According to GGA-PBEsol, PtCoO₂ (R3̄m) has a Debye temperature from elastic constants of 470.1 K.